PBE+D3(BJ) predicts that a neutral tellurium-site vacancy (site 3 of 5) in BiSb3STe5 (space group Cm) (30-atom supercell, elemental reference states) has an E_f of 1.40 eV.

PBE+D3(BJ) gives a neutral tungsten-site vacancy in TaWS2Se2 (space group P-6m2) (24-atom supercell, elemental reference states) an E_f of 6.04 eV.

DFT (LDA) gives neutral antisite selenium on the sulfur sublattice (site 1 of 5) in ordered MoS1.25Se0.75 (space group Pm) (24-atom supercell, elemental reference states) (remark: doubtful: it includes the strain energy of another functional's geometry) an E_f of 0.72 eV.

MACE-MPA-0+D3(BJ) (machine-learned potential) predicts that a neutral oxygen-site vacancy (site 3 of 3) in ordered Zr0.25Ti0.75O2 (space group C222) (36-atom supercell, elemental reference states) has an E_f of 4.52 eV.

DFT (r2SCAN) predicts that a neutral Ru-on-Pt antisite in Ru2Pt (space group R32) (24-atom cell, Pt-rich) has an E_f of -0.45 eV.

Experimentally, Ti (P63/mmc) has a vacancy formation energy of 1.27 eV. MACE-MPA-0 (machine-learned potential) predicts that a neutral monovacancy in hcp Ti (36-atom supercell, elemental reference states) has an E_f of 2.25 eV.

PET-OMat-S (machine-learned potential) gives neutral antisite titanium on the zirconium sublattice in Ti2Zr3Al (space group R32) (24-atom supercell, elemental reference states) an E_f of -0.05 eV.

DFT (LDA) gives a neutral oxygen-site vacancy in scheelite-type HfGeO4 (24-atom supercell, elemental reference states) (remark: doubtful: it includes the strain energy of another functional's geometry) an E_f of 4.61 eV.

PET-OMAD-S (machine-learned potential) gives a neutral Sn vacancy (next to 6 Te) in Sn2GeSeTe2 (space group P3m1) (24-atom cell, from the pure elements) an E_f of 0.74 eV.

r²SCAN+D3(BJ)-ATM predicts that a neutral mercury-site vacancy (site 3 of 3) in HgS (space group P6_3mc) (36-atom supercell, S-rich conditions) (remark: doubtful: it includes the strain energy of another functional's geometry) has an E_f of 2.41 eV.

DFT (LDA) predicts that a neutral boron-site vacancy (site 2 of 2) in BN (space group P-6m2) (48-atom supercell, N-rich conditions) (remark: doubtful: it includes the strain energy of another functional's geometry) has an E_f of 7.15 eV.

DFT (LDA) gives a neutral silicon-site vacancy in ordered TiPtGe0.5Si0.5 (space group R3m) (24-atom supercell, elemental reference states) (remark: doubtful: it includes the strain energy of another functional's geometry) an E_f of 4.56 eV.

DFT-PBEsol predicts that a neutral O vacancy (site 1 of 2) in CdZnSiO4 (space group I212121) (28-atom cell, from the pure elements) has an E_f of 4.44 eV.

DFT-PBEsol predicts that a neutral zinc-site vacancy in Ba2ZnWO6 (space group Fm-3m) (40-atom supercell, elemental reference states) has an E_f of 6.00 eV.

DFT-PBE gives a neutral Hf vacancy in HfZrN (space group Pmn21) (24-atom cell, from the pure elements) (remark: doubtful: it includes the strain energy of another functional's geometry) an E_f of 3.83 eV.

MACE-MPA-0 (machine-learned potential) gives a neutral Cd-on-Te antisite (next to 1 Cd and 3 Zn) in CdZn2Te3 (space group P3m1) (24-atom cell, from the pure elements) an E_f of 2.42 eV.

PET-OMAD-S+D3(BJ) (machine-learned potential) gives neutral antisite gallium on the aluminum sublattice (site 2 of 2) in Ga2AlAs3 (space group Pm) (24-atom supercell, elemental reference states) an E_f of 0.17 eV.

r²SCAN+D3(BJ) gives a neutral Se vacancy (site 1 of 2) in Al4TeSe2S (space group P3m1) (32-atom cell, from the pure elements) (remark: doubtful: it includes the strain energy of another functional's geometry) an E_f of 3.89 eV.

PBE+D3(BJ) predicts that a neutral sulfur-site vacancy in WS2 (space group P6_3/mmc) (24-atom supercell, S-rich conditions) has an E_f of 3.50 eV.

DFT (r2SCAN) predicts that a neutral Se-on-S antisite (site 4 of 4) in In8TeSeS6 (space group Cm) (32-atom cell, from the pure elements) has an E_f of 0.17 eV.

DFT-PBE predicts that a neutral B vacancy in BaZnBO3F (space group P-6) (28-atom cell, from the pure elements) has an E_f of 9.22 eV.

DFT-PBEsol predicts that a neutral aluminum-site vacancy in RuAl2 (space group Fddd) (24-atom supercell, Ru-rich conditions) has an E_f of 2.35 eV.

DFT-PBEsol predicts that a neutral indium-site vacancy (site 1 of 6) in ordered InP0.5As0.5 (space group Pmm2) (24-atom supercell, elemental reference states) has an E_f of 3.80 eV.

DFT-PBEsol gives a neutral zirconium-site vacancy in ZrTi2N3 (space group P-3m1) (24-atom supercell, elemental reference states) an E_f of 3.19 eV.

rSCAN gives neutral antisite aluminum on the arsenic sublattice in ordered AlAs0.5P0.5 (space group P-4m2) (32-atom supercell, elemental reference states) (remark: doubtful: it includes the strain energy of another functional's geometry) an E_f of 4.21 eV.

DFT (r2SCAN) predicts that a neutral aluminum-site vacancy (next to 8 Al, 3 Ti and 1 W) in TiWAl6 (space group C2/m) (24-atom supercell, elemental reference states) has an E_f of 2.35 eV.

PET-MAD-S 1.6 (machine-learned potential) predicts that a neutral sulfur-site vacancy in SnS2 (space group I-42d) (30-atom supercell, Sn-rich conditions) (remark: doubtful: it relaxed to a cell whose proportions differ from the given one's by over 8%) has an E_f of 0.54 eV.

DFT (r2SCAN) gives neutral hydrogen at an interstitial site in ordered W0.875Mo0.125 (space group C2/m) (32-atom supercell, Mo-rich conditions) an E_f of 0.81 eV.

PET-OMAD-S (machine-learned potential) predicts that a neutral silicon-site vacancy (next to 2 Si, 3 Ti and 4 Zr) in ordered Zr0.5Ti0.5Si (space group Pmn2_1) (32-atom supercell, elemental reference states) has an E_f of 2.54 eV.

r²SCAN+SOC gives a neutral Be vacancy (site 3 of 3) in Be10HfZr (space group P6/mmm) (36-atom cell, from the pure elements) (remark: doubtful: it includes the strain energy of another functional's geometry) an E_f of 2.69 eV.

PET-OMAD-S (machine-learned potential) gives a neutral molybdenum-site vacancy in ZrMoSi (space group Fmmm) (24-atom supercell, elemental reference states) an E_f of 3.24 eV.

DFT (r2SCAN) predicts that neutral copper at an interstitial site in MgCd4ZnS6 (space group P3m1) (36-atom supercell, elemental reference states) has an E_f of 2.38 eV.